| compound | symmetry | system | functional | electron affinity (EA) [eV] | expt. |
|---|---|---|---|---|---|
| rubidium oxide(10$\bar{1}$1) surface | R$\bar{3}$m | 18.2 Å thick film | GGA-PBE | 1.48 | - |
| Hg$_3$S$_2$Te(11$\bar{2}$0) surface | P3m1 | 8.8 Å thick film | HSE06 | 4.32 | - |
| Na3PN2O6 | Imm2 | (010) surface, 5.2 Å film | r²SCAN | 2.45 | - |
| AlAs$_2$Ga$_3$P$_2$(010) surface | Cm | 5.9 Å thick film | HSE06@PBE | 4.76 | - |
| gallium bismuthide | - | (110) film, thickness ≈ 9 Å | GGA-PBEsol | 3.98 | - |
| silica(100) surface | Pna2$_1$ | 12.7 Å thick film | HSE06 | 3.99 | SiO2 (amorphous): electron affinity 0.9 eV (300 K, approximate) |
| SnCrTe3 | - | sheet | revTPSS | 4.57 | - |
| γ-copper(I) bromide(110) surface | - | 12.1 Å thick film | revPBE | 3.02 | - |
| chalcopyrite ZnGeAs2 | I-42d | (110) surface, 4.1 Å film | GGA-PBEsol | 4.35 | ZnGeAs2 (chalcopyrite, I-42d): electron affinity 4.2 eV |
| Al$_3$AsP$_2$(11$\bar{2}$0) surface | P3m1 | 5.9 Å thick film | PBE+D3 | 5.00 | - |
| rocksalt sodium fluoride(001) surface | - | 9.3 Å thick film | revPBE+D3(BJ) | 1.02 | - |
| pyrite-type tin dioxide(001) surface | Pa$\bar{3}$ | 10.2 Å thick film | PBE+D3 | 7.14 | SnO2 (P42/mnm): electron affinity 4.8 eV |